Computed values

formula  symmetry  system  functional  average Mössbauer isomer shift (IS) referenced to CaSnO<sub>3</sub> or SnO<sub>2</sub> [mm/s]
Y<sub>3</sub>PtSn<sub>2</sub>  Pnma  119Sn Mössbauer parameters  r2SCAN  1.74
BeCdSn<sub>2</sub>As<sub>4</sub>  I-4  119Sn Mössbauer parameters  r2SCAN+rVV10  1.80
PtAu3Sn6  P21/c  119Sn Mössbauer spectrum  r2SCAN  2.32
Y<sub>2</sub>PdSn<sub>6</sub>  Cmmm  119Sn Mössbauer parameters  r2SCAN  2.11